Simulation summary

When the (10-11) surface of MoPd2 (R-3m) (11.9 Å film) is calculated with DFT (r2SCAN), the surface energy is 1.83 J m-2.
We ran SG4 on a Po(11-20) slab (R-3m) (11.9 Å thick layer) and found that its surface energy is 0.38 J m-2.
When a Ti2CuAl4(11-20) slab (R3m) (5.6 Å thick layer) is calculated with DFT (r2SCAN), the surface energy is 1.37 J m-2.
We ran PET-OMat-S (machine-learned potential) on a V2Pt3Zn(101) slab (P4/mmm) (10.6 Å thick layer) and found that its surface energy is 2.12 J m-2.
When a CsBiN(110) slab (C2/m) (9.2 Å thick layer) is calculated with PET-OMat-S (machine-learned potential), the surface energy is 0.17 J m-2.
When a SrZnSb2(100) slab (I4/mmm) (8.7 Å thick layer) is calculated with HISS (remark: doubtful: it includes the strain energy of another functional's geometry), the surface energy is 0.49 J m-2.
We ran r2SCAN+rVV10 on a Hf4NiSn(101) slab (P4/mcc) (8.4 Å thick layer) and found that its surface energy is 1.93 J m-2.
We ran DFT (r2SCAN) on a Ti2MoSb(110) slab (P4/mmm) (4.8 Å thick layer) and found that its surface energy is 1.24 J m-2.
When the (10-10) surface of La3Rh2CuIn3 (P-62m) (19.5 Å film) is calculated with vdW-DF2 (remark: doubtful: it includes the strain energy of another functional's geometry), the surface energy is 0.78 J m-2.
We ran r2SCAN+SOC on a Ti2Pt3Zn2(0001) slab (R-3m) (19.9 Å thick layer) and found that its surface energy is 0.96 J m-2.
When the (001) surface of PaCl4 (I41/amd) (5.6 Å film) is calculated with DFT (r2SCAN) (remark: doubtful: it includes the strain energy of another functional's geometry), the surface energy is 0.17 J m-2.
When the (101) surface of Au2Cu3 (I4/mmm) (9.0 Å film) is calculated with DFT-PBEsol, the surface energy is 1.62 J m-2. In experiments on Cu0.6Au0.4 (alloy), the mean surface energy is 0.93 J/m² (1123 K).
We ran PBEsol+D3(BJ) on an ordered Cs0.5K0.5CdSb(11-20) slab (P-3m1) (4.8 Å thick layer) (remark: doubtful: it includes the strain energy of another functional's geometry) and found that its surface energy is 0.48 J m-2.
When a Sc4Cu2ZnAl(11-20) slab (R-3m) (9.3 Å thick layer) is calculated with r2SCAN+rVV10, the surface energy is 1.55 J m-2.
We ran DFT-PBEsol on the (100) surface of Ba3Al2Sn2 (Immm) (6.9 Å film) and found that its surface energy is 0.77 J m-2.
When the (100) surface of MgTiO3 (P-1) (10.0 Å film) is calculated with SevenNet-l3i5 (machine-learned potential), the surface energy is 0.74 J m-2.
We ran DFT (LDA) on a NaLaTiO4(100) slab (P4/nmm) (9.4 Å thick layer) (remark: doubtful: it includes the strain energy of another functional's geometry) and found that its surface energy is 1.06 J m-2.
We ran hybrid DFT (HSE06) on a GaAl2PSb2(010) slab (Cm) (8.4 Å thick layer) and found that its surface energy is 0.63 J m-2.
We ran r2SCAN+D3(BJ)-ATM on the (100) surface of Sc2Se (Pnma) (14.4 Å film) and found that its surface energy is 1.11 J m-2.
When a Ta2RuNiSi2(11-20) slab (R3m) (10.2 Å thick layer) is calculated with DFT (r2SCAN), the surface energy is 2.58 J m-2.
When the (010) surface of ScIn2N3 (Immm) (9.3 Å film) is calculated with SCAN+rVV10 (remark: doubtful: it includes the strain energy of another functional's geometry), the surface energy is 1.18 J m-2.
When a TaRhCoZn(100) slab (I-4m2) (8.0 Å thick layer) is calculated with DFT (r2SCAN), the surface energy is 2.59 J m-2.
When the (10-10) surface of GaAl5 (P-3m1) (4.9 Å film) is calculated with DFT-PBEsol, the surface energy is 1.00 J m-2.
When the (100) surface of LaPdGeN (P4/nmm) (3.9 Å film) is calculated with PET-MAD-S 1.6 (machine-learned potential), the surface energy is 0.96 J m-2.
When a NaAcPb2S4(100) slab (I4/mmm) (11.8 Å thick layer) is calculated with r2SCAN+SOC (remark: doubtful: it includes the strain energy of another functional's geometry), the surface energy is 0.31 J m-2.
When an AgCu3(110) slab (P4/mmm) (5.7 Å thick layer) is calculated with DFT-PBEsol, the surface energy is 1.52 J m-2.
When a Ca2MgAu(110) slab (P4/mmm) (5.1 Å thick layer) is calculated with sX-LDA (remark: doubtful: it includes the strain energy of another functional's geometry), the surface energy is 0.58 J m-2.
When a SrCa2Au3(110) slab (P4/mmm) (5.1 Å thick layer) is calculated with r2SCAN+SOC (remark: doubtful: it includes the strain energy of another functional's geometry), the surface energy is 0.64 J m-2.
When a Rh8Ni(001) slab (I4/mmm) (3.8 Å thick layer) is calculated with DFT-PBEsol, the surface energy is 2.78 J m-2.
We ran DFT-PBEsol on a Ta4FePt(101) slab (P4/mcc) (5.9 Å thick layer) and found that its surface energy is 2.89 J m-2.
When an ordered In0.5Ga1.5NSb(11-20) slab (R3m) (7.6 Å thick layer) is calculated with hybrid DFT (HSE06) (remark: doubtful: it includes the strain energy of another functional's geometry), the surface energy is -0.04 J m-2.
We ran DFT-PBEsol on a Mg3N2(11-20) slab (R-3c) (10.8 Å thick layer) and found that its surface energy is 1.63 J m-2.